DFT results

r2SCAN run on Sr3ZrHfSnO9 (space group Amm2) (remark: doubtful: it includes the strain energy of another functional's geometry) finished: formation energy referenced to the Cmmm phases of Sr3ZrSn2O9 and Sr3ZrHf2O9 = -5.158 meV/atom
PBEsol run on Sn2VSc (space group Pmn21), (1 0 0) slab, 6.4 Å film finished: average nearest-neighbor distance ⟨d_NN⟩ = 2.657 Å, extent of the slab's atomic coordinates along the surface normal = 4.798 Å, min. internuclear distance = 2.320 Å